Calculated properties

PtCuOSe in R3m was studied in PET-OMat-S (machine-learned potential), where its softest optical mode frequency at q = 0 (negative if unstable) equals 114.2 1/cm.

GdZnPb in P63/mmc was studied in PBE (remark: doubtful), where its mean density of states in a window of roughly ±0.2 eV centred on E_F equals 0.849 states/eV per atom and its spin polarization around the Fermi energy equals -45.48 %.

YLuO3 in R-3c was studied in MACE-MPA-0 (machine-learned potential), where its C11 equals -1934 GPa, its C12 equals 2366 GPa, its C13 equals 65.55 GPa, its C33 equals 172.5 GPa and its C44 equals 54.99 GPa.

Within MACE-MPA-0 (machine-learned potential), α-Ga4GeO8 in C2/m (+1% biaxial strain parallel to (010)) is found to have an energy relative to the unstrained structure of 1.796 meV atom⁻¹ and a ⟨σ_∥⟩ (tension positive) of 2.526 GPa.

ScBN2 in P3m1 was studied in rev-vdW-DF2, where its mean density of states in a window of roughly ±0.2 eV centred on E_F equals 0.139 states/eV per atom.

BiSb3S6 in R3m was studied in PBE+D3(BJ), where its volumetric mass density equals 5.298 g/cc, its mean nearest-neighbour distance equals 2.722 angstrom, its a-axis lattice constant equals 3.914 angstrom, its unit-cell edge length c equals 54.33 angstrom and its average distance from the S site to its first coordination shell equals 2.789 angstrom.

Within MACE-MPA-0 (machine-learned potential), CrMnB8 in C2/m (uniaxial strain ε = -1.2% along [100]) is found to have a mean atomic volume of 7.4 A^3/atom.

Within MACE-MPA-0 (machine-learned potential), BaSrRu2O6 in P4/mmm (-1.5% biaxial strain in the (100) plane, other dimensions held) is found to have an energy relative to the unstrained structure of 6.979 meV atom⁻¹ and a ⟨σ_∥⟩ (tension positive) of -5.987 GPa.

Within r2SCAN, Rb6ClBr5 in C2/m (+1% biaxial strain parallel to (100)) is found to have a mean atomic volume of 34.9 A^3/atom.

Within MACE-MPA-0 (machine-learned potential), Ni5Co4Pd in P4/m is found to have a formation energy per atom of 0.10 eV atom⁻¹.

Within PBE, Cs2SnBr2I4 in Imm2 (uniaxial strain ε = -1.6% along [001]) is found to have an a-axis lattice constant of 8.423 angstrom, a length of lattice vector b of 11.89 angstrom, a unit-cell edge length c of 8.209 angstrom, a volumetric mass density of 4.248 g/cc, a mean nearest-neighbour distance of 3.086 angstrom and a shortest Cs–neighbor distance in the first coordination shell of 4.078 angstrom.

Within r2SCAN, LaFeAl2O6 in R32 (remark: not the ground state) is found to have a hole effective mass m_h* harmonically averaged over directions of 1.363 mₑ and a highest spin moment of any atom of 4.061 μB.